Crystal & System & Method & Remark & log₁₀[k∞(100 °C)/(cm³ molec⁻¹ s⁻¹)] & log₁₀[k∞(200 °C)/(cm³ molec⁻¹ s⁻¹)] & log₁₀[k∞(300 °C)/(cm³ molec⁻¹ s⁻¹)] & log₁₀[k∞(400 °C)/(cm³ molec⁻¹ s⁻¹)] \\
\hline
protonolysis reaction InF3 + CH3C(O)OH → In(CH3C(O)O)F2 + HF in the gas phase & - & transition-state theory with Eckart tunneling on ωB97M-V//ωB97X-D3(BJ) & this method missed its lab check on rates; in ωB97M-V at 300 °C it's limited by collisions, so only an upper bound; overstated, as the saddle lies below the reactants & -9.5 & -9.4 & -9.4 & -9.4 \\
Ir(EtCp)(CO)2 + OH → Ir(cyclo[C(CHCH3)CHCHCHCH])(CO)2 + H2O in the gas phase & - & transition-state theory with Eckart tunneling on r²SCAN-D4//ωB97X-D3(BJ) & not checked against measurements; overstated, as the saddle lies below the reactants & -9.3 & -9.4 & -9.7 & -10.1 \\
gas-phase ligand exchange Rh(hfac)(CO)2 + SiH2I2 → RhI(CO)2 + SiH2IOC(CF3)(CHC(CF3)(O)) & hfac: hexafluoroacetylacetonate & transition-state theory with Eckart tunneling on ωB97M-V//ωB97X-D3(BJ) & not checked against measurements & -25.8 & -23.8 & -22.5 & -21.5 \\
the gas-phase ligand exchange PtH2(CH3)Cp + BH3 → PtH3Cp + BH2CH3 & - & transition-state theory with Eckart tunneling on PBE0-D3(BJ)//ωB97X-D3(BJ) & not checked against measurements; a lower saddle may exist; part of the path wasn't followed, so the barrier may be higher & -20.8 & -19.2 & -18.1 & -17.3 \\
gas-phase ligand exchange W((CH3)3CN)2(N(CH3)2)2 + SiH2Cl2 → W((CH3)3CN)2(N(CH3)2)Cl + SiH2ClN(CH3)2 & - & transition-state theory with Eckart tunneling on PW6B95-D3(BJ)//ωB97X-D3(BJ) & not checked against measurements; overstated, as the saddle lies below the reactants & -17.4 & -17.4 & -17.3 & -17.2 \\
gas-phase ligand metathesis Sn(N(CH3)2)4 + Al(CH3)3 → Sn(N(CH3)2)3(CH3) + Al(N(CH3)2)(CH3)2 & - & transition-state theory with Eckart tunneling on ωB97M-V//ωB97X-D3(BJ) & not checked against measurements; overstated, as the saddle lies below the reactants & -9.6 & -10.3 & -11.1 & -11.7 \\
the gas-phase protolysis MoHCp(CO)3 + HI → MoHI(CO)3 + CpH & - & transition-state theory with Eckart tunneling on ωB97M-V//ωB97X-D3(BJ) & this method missed its lab check on rates & -32.9 & -28.8 & -26.1 & -24.2 \\
the gas-phase protolysis SiBr(OH)3 + H2O → Si(OH)4 + HBr & - & transition-state theory with Eckart tunneling on PBE0-D3(BJ)//ωB97X-D3(BJ) & the same calculation in ωB97M-V missed its lab check on rates & -21.2 & -19.8 & -18.8 & -18.0 \\
the gas-phase abstraction Cu(iPr-amd) + O → Cu(CH3CH(CH3)NC(CH2)NCH(CH3)CH3) + OH & iPr-amd: N,N'-diisopropylacetamidinate & transition-state theory with Eckart tunneling on r²SCAN-D4//ωB97X-D3(BJ) & not checked against measurements; in ωB97M-V at 300 °C it's limited by collisions, so only an upper bound; overstated, as the saddle lies below the reactants; the pair may be trapped as a complex & -9.2 & -9.2 & -9.1 & -9.1 \\
oxidative addition Ir(CH2CHCH2)(CO)3(g) + CH3OH(g) → IrH(CH2CHCH2)(CH3O)(CO)3(g) & - & transition-state theory with Eckart tunneling on PW6B95-D3(BJ)//ωB97X-D3(BJ) & the same calculation in ωB97M-V missed its lab check on rates; may be far slower at low pressure & -41.2 & -35.6 & -31.8 & -29.1 \\
GaF3 + SiHCl3 → Ga(SiCl3)F2 + HF (silylation, gas phase) & - & transition-state theory with Eckart tunneling on CCSD(T)//ωB97X-D3(BJ) & not checked against measurements; its basis overbinds saddles with such heavy atoms, so the barrier is probably too low & -33.4 & -29.4 & -26.7 & -24.8 \\
gas-phase protolysis SiH3N(CH3)2 + (CH3)3CNH2 → SiH2(N(CH3)2)(NHC(CH3)3) + H2 & - & transition-state theory with Eckart tunneling on r²SCAN-D4//ωB97X-D3(BJ) & the same calculation in ωB97M-V missed its lab check on rates & -32.5 & -29.2 & -27.0 & -25.4 \\
reaction of SiH2(CH3)2 with H2 to form SiH3CH3 and CH4 in the gas phase & - & transition-state theory with Eckart tunneling on PBE0-D3(BJ)//ωB97X-D3(BJ) & the same calculation in ωB97M-V missed its lab check on rates & -50.2 & -42.4 & -37.1 & -33.4 \\
reaction of Ta(CH3O)5 with N2H4 to form Ta(NH2NH)(CH3O)4 and CH3OH in the gas phase & - & transition-state theory with Eckart tunneling on PBE0-D3(BJ)//ωB97X-D3(BJ) & the same calculation in ωB97M-V missed its lab check on rates & -16.5 & -16.2 & -15.9 & -15.7 \\
gas-phase formation of Ta(CH3O)4Cl and Al(CH3O)Cl2 from Ta(CH3O)5 and AlCl3 via ligand exchange & - & transition-state theory with Eckart tunneling on PW6B95-D3(BJ)//ωB97X-D3(BJ) & not checked against measurements; in ωB97M-V at 300 °C it's limited by collisions, so only an upper bound; overstated, as the saddle lies below the reactants; the pair may be trapped as a complex & -9.6 & -9.6 & -9.6 & -9.5 \\
VOCl3 + SiH2Cl2 → VO(SiHCl2)Cl2 + HCl (silylation, gas phase) & - & transition-state theory with Eckart tunneling on PW6B95-D3(BJ)//ωB97X-D3(BJ) & not checked against measurements & -35.9 & -31.4 & -28.4 & -26.2 \\
the gas-phase protolysis Mo(OH)F5 + H2O → Mo(OH)2F4 + HF & - & transition-state theory with Eckart tunneling on CCSD(T)//ωB97X-D3(BJ) & the same calculation in ωB97M-V missed its lab check on rates; its basis overbinds saddles with such heavy atoms, so the barrier is probably too low & -21.5 & -20.0 & -19.1 & -18.4 \\
gas-phase formation of MoH2Cl3 and SiH3Cl from MoHCl4 and SiH4 via ligand exchange & - & transition-state theory with Eckart tunneling on ωB97M-V//ωB97X-D3(BJ) (ωB97X-V for some structures) & not checked against measurements & -19.9 & -18.6 & -17.7 & -17.1 \\
reaction of Pt(CH3)2(CO)2 with HBr to form Pt(CH3)Br(CO)2 and CH4 in the gas phase & - & transition-state theory with Eckart tunneling on ωB97M-V//ωB97X-D3(BJ) & this method missed its lab check on rates & -23.4 & -21.3 & -19.9 & -18.9 \\
gas-phase formation of CrO2ClI and SiH2ClI from CrO2Cl2 and SiH2I2 via ligand exchange & - & transition-state theory with Eckart tunneling on ωB97M-V//ωB97X-D3(BJ) & not checked against measurements & -30.0 & -26.9 & -24.9 & -23.4 \\
gas-phase reaction Hf(CH3)2Cp2 + SiH3OSiOSiH3 → Hf(Si(CH3)(OSiH3)2)(CH3)Cp2 & second reactant: a molecular model of a twofold Si, which is a silylene; surface modeled: silica & transition-state theory with Eckart tunneling on r²SCAN-D4//ωB97X-D3(BJ) & not checked against measurements; overstated, as the saddle lies below the reactants & -14.7 & -15.1 & -15.3 & -15.4 \\
addition reaction MoO2Cl2 + HBr → MoO(OH)BrCl2 in the gas phase & - & transition-state theory with Eckart tunneling on ωB97M-V//ωB97X-D3(BJ) & not checked against measurements; may be far slower at low pressure & -22.3 & -20.4 & -19.2 & -18.3 \\
gas-phase reaction MoH2Cp2 + SiH(OSiH3)3 → MoH(Si(OSiH3)3)Cp2 + H2 & second reactant: a molecular model of a hydride; surface modeled: silica & transition-state theory with Eckart tunneling on r²SCAN-D4//ωB97X-D3(BJ) & not checked against measurements & -39.1 & -33.9 & -30.5 & -28.0 \\
the gas-phase ligand exchange Ti(CH3)2Cp2 + SiH3N(CH3)2 → Ti(N(CH3)2)(CH3)Cp2 + SiH3CH3 & - & transition-state theory with Eckart tunneling on ωB97M-V//ωB97X-D3(BJ) & not checked against measurements & -41.4 & -36.5 & -33.3 & -31.0 \\
gas-phase oxidative addition MoHCp(CO)2 + SiH2Cl2 → MoH(SiH2Cl)CpCl(CO)2 & - & transition-state theory with Eckart tunneling on PBE0-D3(BJ)//ωB97X-D3(BJ) & the same calculation in ωB97M-V missed its lab check on rates; overstated, as the saddle lies below the reactants; may be far slower at low pressure & -9.6 & -10.0 & -10.8 & -11.5 \\
gas-phase reaction Ru(dmpd)2 + Si(OH)(NH2)3 → Ru(OSi(NH2)3)(dmpd) + Hdmpd & second reactant: a molecular model of a silanol on nitride; surface modeled: silicon nitride; Hdmpd: 2,4-dimethyl-1,3-pentadiene, dmpd: 2,4-dimethylpentadienyl & transition-state theory with Eckart tunneling on ωB97M-V//ωB97X-D3(BJ) & not checked against measurements & -25.5 & -23.5 & -22.3 & -21.3 \\
gas-phase protolysis Rh(EtCp)(chd) + HI → Rh(chd)I + EtCpH & EtCpH: 1-ethylcyclopentadiene, chd: 1,3-cyclohexadiene & transition-state theory with Eckart tunneling on PBE0-D3(BJ)//ωB97X-D3(BJ) & the same calculation in ωB97M-V missed its lab check on rates & -18.9 & -17.8 & -17.1 & -16.6 \\
gas-phase abstraction Si(CH3)3(N(CH3)2) + O → Si(CH3)3(N(CH2)(CH3)) + OH & - & transition-state theory with Eckart tunneling on ωB97M-V//ωB97X-D3(BJ) & overstated, as the saddle lies below the reactants & -11.3 & -11.4 & -11.5 & -11.5 \\
the gas-phase abstraction Ti(CH3)2Cp2 + CH3 → Ti(CH2)(CH3)Cp2 + CH4 & - & transition-state theory with Eckart tunneling on PW6B95-D3(BJ)//ωB97X-D3(BJ) & not checked against measurements & -16.8 & -16.1 & -15.6 & -15.2 \\
gas-phase ligand exchange MoO2(acac)2 + SiH2Cl2 → MoO2(acac)Cl + SiH2ClOC(CH3)(CHC(CH3)(O)) & acac: acetylacetonate & transition-state theory with Eckart tunneling on ωB97M-V//ωB97X-D3(BJ) & not checked against measurements; part of the path wasn't followed, so the barrier may be higher & -28.0 & -25.5 & -23.8 & -22.6 \\
gas-phase protolysis MoHCp(CO)3 + HCOOH → Mo(HCOO)Cp(CO)3 + H2 & - & transition-state theory with Eckart tunneling on ωB97M-V//ωB97X-D3(BJ) & this method missed its lab check on rates & -37.9 & -32.9 & -29.6 & -27.3 \\
oxidative addition RuCl2(CO)2(g) + CH3CH2I(g) → Ru(C2H5)Cl2I(CO)2(g) & - & transition-state theory with Eckart tunneling on CCSD(T)//ωB97X-D3(BJ) & the same calculation in ωB97M-V missed its lab check on rates; may be far slower at low pressure; backside and radical paths weren't searched; its basis overbinds saddles with such heavy atoms, so the barrier is probably too low & -18.2 & -17.7 & -17.3 & -17.0 \\